compound, symmetry, system, method, remark, result
N2 adsorbed on the Si-terminated TiSi(210) surface (b < c < a), -, -, detailed balance with unit sticking on optB88-vdW//rev-vdW-DF2, the same calculation in rev-vdW-DF2 missed its lab check on binding energies, "desorption rate constant at 200 °C, log10(k/s⁻¹) 8.1; desorption rate constant at 300 °C, log10(k/s⁻¹) 9.2; desorption rate constant at 400 °C, log10(k/s⁻¹) 10.0"
Si, Fd-3m, "Sc on Si's site at the intrinsic stacking fault on (111), q = -1", PBEsol on rescaled r²SCAN geometries (VASP), not checked against measurements, "E_seg at the site nearest the fault plane, negative for binding -0.137 eV"
alpha-quartz SiO2, -, "Si_i defect, charge +2, C1 symmetry, local vibrational mode: the 3rd highest of 3 found about its light atoms, mostly of atoms other than the defect's Si, in a phonon gap", PBEsol at r²SCAN's lattice, "its lab check passed, but had no case like this; further local modes may be missing", harmonic wavenumber ν̃ 910 cm⁻¹
BBB(ads) on NbSi2(10-12) with Si termination, -, -, RPBE//rev-vdW-DF2, the same calculation in rev-vdW-DF2 missed its lab check; the surface itself rearranges, formation energy with BH3(g) and H2(g) as reference states -2.05 eV
"SiH2Cl2 on CH2CHCH2-covered, Si-terminated CoSi2(111) (CH2CHCH2 coverage 6.3 nm⁻²)", -, lateral cell area: 1.12 nm², rev-vdW-DF2, this method missed its lab check on clean surfaces; the surface itself rearranges; the search may have missed a lower arrangement of the layer, adsorption energy E_ads (negative = bound) -0.42 eV; shift in adsorption energy vs. the clean surface (positive if weaker) -0.07 eV
the reaction CH2CCHC(CH2)O* + O* → CH2C(O)CHCCH* + OH* on Mo(110), -, -, rev-vdW-DF2, -, "breaking C-H bond distance at the TS 1.50 Å; H-O separation at the saddle point for the nascent bond 1.24 Å; magnitude of the imaginary vibrational wavenumber at the saddle point, slab kept rigid 1452 cm⁻¹; net atomic Bader charges summed over the adsorbate in the transition state -2.84 e; zero-point energy correction to the forward activation energy -0.14 eV"
amorphous Al2O3 film surface with an areal OH density of 7.2/nm², -, "reaction O-H* + Mo(PhEt)2 → O-Mo(PhEt)(PhEt·H)* (Mo(PhEt)2 = bis(ethylbenzene)molybdenum), 2.22 nm² periodic slab, gas held at 10 Pa", transition-state theory on optB88-vdW//r²SCAN+rVV10, r2SCAN+rVV10 missed its lab check on sticking probabilities; a lower path may exist; one patch of a glass that a learned potential made; other bonds change too; the slab has a lower form, "Arrhenius activation energy of the surface reaction starting from the adsorbed state at 250 °C 1.24 eV; log10 of the first-order rate constant for reaction of the adsorbed species, in s⁻¹, at 250 °C 0.0; log10 of the reverse rate constant in s⁻¹ at 250 °C 2.8; log10(forward TOF / s⁻¹) at 250 °C, without the back reaction -2.5"
"Al+Ta co-substituted Hf0.5Zr0.5O2 with the tetragonal P42/nmc structure (cation-site fractions: 6.25% Al, 6.25% Ta)", -, "Hf14Zr14Al2Ta2O64 SQS supercell, one configuration, matched to the polar phase's (001) plane at +2% biaxial strain, own lowest-energy orientation", r²SCAN+rVV10, "the tetragonal cell is distorted, and is tetragonal only on average", ρ 7.910 g cm⁻³; effective polar phonon wavenumber 268 cm⁻¹
"AlMe3 adsorbed on bare TiN(111), ending in Ti", -, "coverage 1.08 per nm², intact", r²SCAN+rVV10, "the program warned about an electronic state; the slab's magnetism is unchecked; the slab's magnetism is probably much exaggerated; at best metastable, as a reacted form is lower in r2SCAN+rVV10", "shortest interfacial Al-Ti bond, adsorbate Al to substrate Ti 2.69 Å; shortest interfacial C-Ti bond, adsorbate C to substrate Ti 2.37 Å; shortest interfacial H-Ti bond, adsorbate H to substrate Ti 2.01 Å; largest Δd(Al-C) on adsorption 0.175 Å; largest Δd(C-H) on adsorption 0.141 Å"
gaseous RuMeF3, -, name: trifluoro(methyl)ruthenium, binary-encounter-Bethe (BEB) theory on Hartree-Fock orbitals with an ωB97M-V threshold, not checked against measurements; Hartree-Fock's electronic state may differ from DFT's; a ground state's spin is unsure, peak total electron-impact ionisation cross-section 9.37 Å²; incident electron energy at maximum ionization cross section 108 eV
"aqueous conversion of [HfF2(OH)3(H2O)]⁻ (octahedral, singlet) to [HfF2(OH)3(H2O)2]⁻ (pentagonal bipyramidal, singlet)", -, H₂O(l) used to balance the equation, LC-ωPBE-D3(BJ)/SMD//B3LYP-D4 with no outer waters, not checked against measurements, Gibbs energy change under standard-state conditions at 25 °C 36.5 kJ/mol
In-Zn-O in the amorphous phase (In:Zn at. ratio 1:3), -, "In atom (with a share of the trapped electrons; neighbours O at 2.13, 2.25, 2.25 and 2.27 Å; nearest metal Zn at 2.70 Å; 4.24 Å from the defect) at interstitial H (charge -1; as a hydroxyl; nearest metals Zn at 2.2 Å, Zn at 2.3 Å, In at 2.5 Å, In at 2.6 Å and In at 2.6 Å)", LAK on r²SCAN geometries, "such values missed their lab check, which had only other elements; a learned potential made the glass; it may ionize in a larger cell; metals trap two of the electrons, and in HSE06 such forms are almost never as stable as charge +1; includes a lasting rearrangement of the glass; the sign means little, as η is near 1", C_Q(¹¹⁵In) -257 MHz; asymmetry ηQ of the quadrupole coupling tensor 0.90